tetragonal AgCu2AuSn2 (I4mm) by PET-OMat-S (machine-learned potential) → elastic stiffness constant C44 31.59 GPa, Poisson's ratio νH in the Hill approximation 0.354, polycrystalline P-wave velocity 3.407 km s⁻¹, vt (polycrystal) 1.621 km s⁻¹, θD^el 204.4 K
LaPdGe2Si (I4mm) by MACE-MPA-0 (machine-learned potential) → elastic stiffness constant C44 48.54 GPa, Poisson's ratio νH in the Hill approximation 0.316, polycrystalline P-wave velocity 4.511 km s⁻¹, vt (polycrystal) 2.340 km s⁻¹, θD^el 287.4 K
hexagonal CaNiCuSi (P-6m2) by PET-OMat-S (machine-learned potential) → elastic stiffness constant C44 21.01 GPa, Poisson's ratio νH in the Hill approximation 0.276, polycrystalline P-wave velocity 5.277 km s⁻¹, vt (polycrystal) 2.933 km s⁻¹, θD^el 374.9 K
cubic Ca3GeO5 (P-43m) by BLYP → elastic stiffness constant C44 29.42 GPa, Poisson's ratio νH in the Hill approximation 0.382, polycrystalline P-wave velocity 6.038 km s⁻¹, vt (polycrystal) 2.640 km s⁻¹, θD^el 358.9 K
tetragonal BeMgSi2As4 (I-42m) by PET-OMAD-S (machine-learned potential) → elastic stiffness constant C44 47.26 GPa, Poisson's ratio νH in the Hill approximation 0.277, polycrystalline P-wave velocity 5.517 km s⁻¹, vt (polycrystal) 3.063 km s⁻¹, θD^el 368.5 K
tetragonal HfTiTaPd (P4mm) by SevenNet-0 (machine-learned potential) (remark: doubtful: it relaxed to a cell whose proportions differ from the given one's by over 8%) → elastic stiffness constant C44 19.41 GPa, Poisson's ratio νH in the Hill approximation 0.446
tetragonal VWTaO6 (P42nm) by PET-OMat-S (machine-learned potential) (remark: not the ground state) → elastic stiffness constant C44 81.05 GPa, Poisson's ratio νH in the Hill approximation 0.291, polycrystalline P-wave velocity 6.008 km s⁻¹, vt (polycrystal) 3.259 km s⁻¹, θD^el 473.8 K
tetragonal SrCu2GeSi (I4mm) by PET-OMat-S (machine-learned potential) → elastic stiffness constant C44 50.44 GPa, Poisson's ratio νH in the Hill approximation 0.246, polycrystalline P-wave velocity 4.878 km s⁻¹, vt (polycrystal) 2.831 km s⁻¹, θD^el 356.2 K
tetragonal Cu4As (I4/m) by PET-OMAD-S (machine-learned potential) → elastic stiffness constant C44 38.28 GPa, Poisson's ratio νH in the Hill approximation 0.402, polycrystalline P-wave velocity 4.272 km s⁻¹, vt (polycrystal) 1.730 km s⁻¹, θD^el 252.3 K
rhombohedral Hg2Mn3S2Te3 (R3m) by PET-OMat-S (machine-learned potential) (remark: not the ground state) → elastic stiffness constant C44 10.04 GPa, Poisson's ratio νH in the Hill approximation 0.367, polycrystalline P-wave velocity 3.078 km s⁻¹, vt (polycrystal) 1.410 km s⁻¹, θD^el 153.0 K
TaCuZn2 (P4mm) by PET-OMat-S (machine-learned potential) → elastic stiffness constant C44 90.23 GPa, Poisson's ratio νH in the Hill approximation 0.296, polycrystalline P-wave velocity 4.299 km s⁻¹, vt (polycrystal) 2.315 km s⁻¹, θD^el 314.0 K
MgTiAuAg (F-43m) by GGA-PBEsol → elastic stiffness constant C44 76.61 GPa, unscreened plasma energy averaged over polarisation directions 3.638 eV, orientationally averaged ρλ figure of merit 15.33 10⁻¹⁶ Ω m², Poisson's ratio νH in the Hill approximation 0.339, polycrystalline P-wave velocity 4.339 km s⁻¹, vt (polycrystal) 2.144 km s⁻¹
hexagonal HfCuZn4 (P6/mmm) by MACE-MPA-0 (machine-learned potential) → elastic stiffness constant C44 7.38 GPa, Poisson's ratio νH in the Hill approximation 0.379, polycrystalline P-wave velocity 3.916 km s⁻¹, vt (polycrystal) 1.729 km s⁻¹, θD^el 234.6 K
tetragonal YIn4P5 (I-4m2) by PET-OMat-S (machine-learned potential) → elastic stiffness constant C44 13.47 GPa, Poisson's ratio νH in the Hill approximation 0.359, polycrystalline P-wave velocity 4.342 km s⁻¹, vt (polycrystal) 2.037 km s⁻¹, θD^el 226.4 K
trigonal SrMgAu2Zn2 (P-3m1) by PET-OMat-S (machine-learned potential) → elastic stiffness constant C44 19.52 GPa, Poisson's ratio νH in the Hill approximation 0.317, polycrystalline P-wave velocity 3.246 km s⁻¹, vt (polycrystal) 1.682 km s⁻¹, θD^el 201.4 K
hexagonal TaCu3 (P-6m2) by MACE-MPA-0 (machine-learned potential) → elastic stiffness constant C44 32.38 GPa, Poisson's ratio νH in the Hill approximation 0.418, polycrystalline P-wave velocity 3.582 km s⁻¹, vt (polycrystal) 1.341 km s⁻¹, θD^el 188.7 K